Within B3LYP-D4/C-PCM, the second transition state in the aqueous cleavage of the Ga-N bond of Ga(NH2)2(NH3)-NHGa(NH2)2(NH3) (a cluster model of GaN) by F⁻ (3 further explicit waters, etchant at 1 mol/L, a path on which the metal first binds the new group; at this point: Ga-N breaks) is found to have a Ga-N distance (bond to the leaving group) of 2.973 Å and a magnitude of the imaginary frequency of 108 cm-1. the second saddle point along the reaction coordinate for Ga–N cleavage by HF2⁻ in water (GaN modeled as a Ga(NH2)2(NH3)-NHGa(NH2)2(NH3) cluster) (3 further explicit waters, etchant at 1 mol/L, a path on which the metal first binds the new group; at this point: Ga-N breaks) was studied in B3LYP-D4/C-PCM, where its Ga-N distance (bond to the leaving group) equals 3.022 Å and its magnitude of the imaginary frequency equals 74 cm-1. Within B3LYP-D4/C-PCM, the intermediate of HF/H3O⁺-mediated Ga-N bond scission in GaF2(H2O)-NHGa(OH)2(H2O), a cluster model of GaN, in aqueous solution (3 further explicit waters, etchant at 1 mol/L, its parts already together, a path on which the metal first binds the new group; at this point: with the bond whole and a new group other than water on the metal) is found to have a Ga-N distance (bond to the leaving group) of 1.972 Å.